Computed values

| Formula | Space group | Functional | Calculated energy band gap [eV] |
|---|---|---|---|
| orthorhombic PbSi₅C₆ | Pmm2 | GLLB-SC | 1.62 |